At the ωB97M-V/SMD//B3LYP-D4 level, the second transition state in the aqueous cleavage of the Si-Cl bond of Si(OSiH3)(OH)2-Cl (a cluster model of SiO2 with leftover Cl) by acid hydrolysis with H3O⁺ (3 further explicit waters, etchant at 1 mol/L, associative path; at this point: Si-Cl breaks and H transfer) shows a Wiberg bond order (WBO) of the silicon–chlorine bond to the leaving group of 0.37, a net atomic charge of the silicon centre from intrinsic atomic orbitals of 1.85 e and a partial charge on the leaving chlorine from intrinsic atomic orbital analysis of -0.66 e.
According to ωB97M-V/SMD//B3LYP-D4, the intermediate in the aqueous cleavage of the Si-Cl bond of Si(SiH3)3-Cl (a cluster model of silicon after a halogen's etch) by water (3 further explicit waters, in pure water, associative path; at this point: adduct) has a Wiberg bond order (WBO) of the silicon–chlorine bond to the leaving group of 0.33, a net atomic charge of the silicon centre from intrinsic atomic orbitals of 0.34 e, a partial charge on the leaving chlorine from intrinsic atomic orbital analysis of -0.66 e and a WBI(Si–O, new bond) of 0.43.